Calculated properties

r²SCAN run on La2Pt3Zn5 (Ibam) finished: real part of the dielectric constant at a wavelength of 633 nm = -7.6, imaginary part of the dielectric function at 633 nm = 16